Simulation summary

HSE06-D3(BJ)//r2SCAN+rVV10 run on Si(111) with one H on each top Si atom, etch step (*Si)GeH(OH)2 + H2O(g) → *SiH + GeH(OH)3(g) (H2O breaking the last Ge-Si back bond), surface unit cell of 1.15 nm² (remark: r2SCAN+rVV10 missed its lab check on barriers) finished: activation barrier (from the adsorbed state) = 1.76 eV, transition-state energy (relative to the separated reactants) = 1.38 eV, reverse barrier (from the adsorbed products) = 1.35 eV